Computed values

With r2SCAN, we obtain for ScRh6P4 (space group P-6m2) a bulk modulus of 226 GPa. With r2SCAN, we obtain for Be₂ThGe₂ (space group P4/nmm) a bulk modulus of 107 GPa. With r2SCAN, we obtain for AlSiP (space group P3m1) a bulk modulus of 91 GPa. Calculations on Ni₄Co₂GdSi₄ (space group C2/m) with r2SCAN yield a bulk modulus of 172 GPa. With r²SCAN+rVV10, we obtain for In₂AuAsTe₂ (space group C222) a bulk modulus of 29 GPa. With r²SCAN+rVV10, we obtain for RbIBr₂ (space group Pnma) a bulk modulus of 14 GPa. Calculations on LuPtSn (space group F-43m) with r2SCAN yield a bulk modulus of 111 GPa. With r2SCAN, we obtain for TiTl₂F₆ (space group P-3m1) a bulk modulus of 35 GPa. With r²SCAN+rVV10, we obtain for Rb2K2Al3F13 (space group P2/m) a bulk modulus of 56 GPa. With PBE, we obtain for Be₂MgN₂ (space group P-3m1) a bulk modulus of 184 GPa. Calculations on Pd₂RhNb (space group P4/mmm) with r2SCAN yield a bulk modulus of 235 GPa. With r2SCAN, we obtain for Pd₂RuNb (space group P4/mmm) a bulk modulus of 231 GPa. Calculations on NaSbO₄H₂ (space group P2₁2₁2) with r²SCAN+rVV10 yield a bulk modulus of 82 GPa. With r2SCAN, we obtain for W₂Ti₃C₅ (space group R-3m) a bulk modulus of 319 GPa. With r2SCAN, we obtain for gamma-Li₃PS₄ a bulk modulus of 34 GPa. With r2SCAN, we obtain for Ag₂Lu (space group I4/mmm) a bulk modulus of 92 GPa. With r2SCAN, we obtain for Hf₄N₃ (space group R-3m) a bulk modulus of 236 GPa. Calculations on LuOI (space group P4/nmm) with r²SCAN+rVV10 yield a bulk modulus of 40 GPa. With r2SCAN, we obtain for InPt₄Sc₂Lu (space group R3m) a bulk modulus of 139 GPa. With r²SCAN+rVV10, we obtain for UOCl3 (space group P42/mnm) a bulk modulus of 25 GPa. Calculations on LiGaO2 (space group I41/amd) with r2SCAN yield a bulk modulus of 147 GPa. Calculations on CrSrO₂ (space group P4/mmm) with r²SCAN+rVV10 yield a bulk modulus of 125 GPa. With PBE, we obtain for FeMn₃ (space group P6₃/mmc) a bulk modulus of 249 GPa. Calculations on La4Pt2Cd2As5 (space group R-3m) with r2SCAN yield a bulk modulus of 83 GPa.